DFT results

- monoclinic LaSr2SbO6 (P2_1/c): HSE06 hybrid DFT εs 18.6; vs expt.: LaSr2SbO6 (cubic): static permittivity 13.6 (at 1 MHz)
- monoclinic Ti3Sr2O8 (C2/m): r2SCAN meta-GGA εs 80.2
- monoclinic Ti3GeO8 (P2/m): r2SCAN meta-GGA εs 118.0
- trigonal NiCaTeO6 (P312): r2SCAN+U εs 10.2
- monoclinic Ga2Si2O7 (C2/c): r2SCAN meta-GGA εs 7.4
- monoclinic Ca4TbO10B3 (Cm): r2SCAN meta-GGA εs 10.2
- trigonal Nb2Mg4O9 (P-3c1): r2SCAN meta-GGA εs 13.2; vs expt.: static permittivity 11 (ceramic, at microwave frequency)
- trigonal WTiZnBa3O9 (P3m1): HSE06 hybrid DFT εs 39.9